Calculated properties

Zr2Sn3S10 (P-3m1, trigonal), In_Sn defect (site 2 of 2), 1 in 9 by HSE06+D3(BJ) -> calculated maximum bandgap in the neighbourhood of the Fermi energy 1.630 eV, calculated electronic gap between occupied and empty levels 0.000 eV, net spin magnetic moment per cell 1 μ_B, maximum local spin moment 0.115 μ_B
Sr2ScIr4Ge3 (P-4m2, tetragonal), Ir_i^0 defect, 30-atom cell by PBEsol -> density of electronic states g(E) within roughly 0.4 eV on either side of the Fermi level 0.437 states/eV per atom
ordered Si0.75Ge0.25SSe (P1, triclinic) by rev-vdW-DF2 -> calculated bandgap 1.77 eV
ordered Hf0.2Ti0.8S0.8Se1.2 (P3m1, trigonal), Sb_Ti defect (site 2 of 4), 25% Sb by rVV10 -> density of electronic states g(E) within roughly 0.4 eV on either side of the Fermi level 0.437 states/eV per atom
KMgTlSiTe4 (I222, orthorhombic), Ag_Mg defect, 1 in 4 by AM05 (remark: doubtful: it includes the strain energy of another functional's geometry) -> energy of substitution 2.13 eV
CaMg2CdTe4 (I4/mmm) by rMS-RPBEl -> mean atomic volume 29.2 Å³ per atom
LaNiAgSi2(1 0 0) surface (P4/nmm, tetragonal), 4.2 Å film by HSE06 (remark: doubtful) -> work function 2.95 eV
Ba2PdGe, (11-20) film, about 9 Å thick (on the ordered crystal's own axes), with Au for the outermost Pd by GAM -> density of electronic states g(E) within roughly 0.2 eV on either side of the Fermi level 0.809 states/eV per atom
W2MoVO8 (Cmm2, orthorhombic) by r2SCAN -> unit-cell edge length a 6.803 Å, lattice parameter b 6.816 Å, length of lattice vector c 5.543 Å, ρ 8.303 g/cc, average nearest-neighbor distance 1.945 Å, closest atom–atom distance 1.869 Å
AlSCl (P3m1), sheet, 2 layers by vdW-DF-C09 (remark: doubtful) -> conduction band minimum below the vacuum level 5.50 eV
PtSe2 (platinum diselenide) (R-3m, rhombohedral), Rh_Pt defect, 1 in 8 by rVV10 -> density of electronic states g(E) within roughly 0.4 eV on either side of the Fermi level 0.239 states/eV per atom
ordered Ti2Ru3BiSb0.5As0.5 (Cm, monoclinic) by PBEsol -> mean atomic volume 16.6 Å³ per atom
ScPtAgZn(1 1 0) surface (F-43m, cubic), 6.8 Å film by LDA -> calculated bandgap 0.00 eV
wurtzite cadmium telluride, Ga_Cd defect, 1 in 18 by r2SCAN+D3(BJ)-ATM (remark: doubtful) -> energy of substitution 1.19 eV
MgZn5Te6 (P3m1, trigonal), Au_Zn defect (site 2 of 5), 1 in 15 by r2SCAN (remark: doubtful) -> net spin magnetic moment per cell 0.334 μ_B, maximum local spin moment 0.051 μ_B
Hf2Zr2N3 (C2/m) by PET-MAD-S 1.6 (machine-learned potential) (remark: without LO-TO splitting) -> highest phonon wavenumber at q = 0 (without LO–TO splitting) 556 cm-1
ZrTe (zirconium monotelluride) (P-6m2, hexagonal), Cl_Te defect, 1 in 18 by PBEsol -> energy of substitution 0.75 eV
MnGaAlO4 (Cmcm, orthorhombic), Al_Ga^0 defect, 28-atom cell by B1WC (remark: not the ground state) -> calculated maximum bandgap in the neighbourhood of the Fermi energy 2.290 eV, calculated electronic gap between occupied and empty levels 2.290 eV, net spin magnetic moment per cell 20 μ_B, maximum local spin moment 4.573 μ_B
Ba2ZnSn (Fm-3m, cubic) by MACE-MPA-0+D3(BJ) (machine-learned potential) (remark: without LO-TO splitting) -> highest phonon wavenumber at q = 0 (without LO–TO splitting) 94 cm-1
Ba2SiO4 (barium orthosilicate) (P21/m, monoclinic) by HSE12s -> calculated bandgap 6.23 eV
RaAs2O6 (P-31m), (10-11) surface, 10.4 Å film by r2SCAN -> VBM depth below vacuum 6.88 eV
TaMn(1 1 0) surface (Pm-3m, cubic), 12.8 Å film by HSE06 (remark: doubtful) -> work function 4.80 eV
YRh2Zn4(1 0 0) surface (P42/mnm, tetragonal), 7.4 Å film by r2SCAN+SOC (remark: doubtful) -> density of electronic states g(E) within roughly 0.2 eV on either side of the Fermi level 0.386 states/eV per atom
BaMg2Ti2O7 (Cmm2, orthorhombic) by r2SCAN -> mean atomic volume 11.6 Å³ per atom